{"formula": "trigonal AgIn", "sg": "P-3m1, trigonal", "case": "(0001)-plane biaxial strain: +1%", "xc": "r²SCAN", "a [Å]": 3.236, "unit-cell edge length c [Å]": 9.424, "mass density [g/cm3]": 8.654, "average nearest-neighbor distance [Å]": 2.902, "shortest bond length from Ag to its first coordination sphere [Å]": 2.840, "longest Ag bond length in the first coordination shell [Å]": 3.236}
{"formula": "trigonal SnSi5C6", "sg": "P3m1, trigonal", "case": "(0001)-plane biaxial strain: -0.8%", "xc": "GGA-PBE", "a [Å]": 3.151, "unit-cell edge length c [Å]": 15.71, "mass density [g/cm3]": 4.072, "average nearest-neighbor distance [Å]": 1.904, "shortest bond length from Si to its first coordination sphere [Å]": 1.853, "longest Si bond length in the first coordination shell [Å]": 1.925}
{"formula": "monoclinic InAlO3", "sg": "Cm, monoclinic", "xc": "GGA-PBE", "a [Å]": 12.14, "lattice constant b [Å]": 3.131, "unit-cell edge length c [Å]": 6.470, "mass density [g/cm3]": 5.358, "average nearest-neighbor distance [Å]": 1.917, "angle between the a and c axes of the conventional cell [deg]": 106.9}
{"formula": "tetragonal manganese(IV) oxide (MnO2)", "sg": "P42nm, tetragonal", "case": "(001)-plane biaxial strain: +1.5%", "measured": "unstrained MnO2 (phase not stated): density = 5.118 g/cm³ (298 K)", "xc": "r²SCAN", "a [Å]": 4.457, "unit-cell edge length c [Å]": 2.834, "mass density [g/cm3]": 5.128, "average nearest-neighbor distance [Å]": 1.868, "shortest bond length from O to its first coordination sphere [Å]": 1.868, "longest O bond length in the first coordination shell [Å]": 1.921}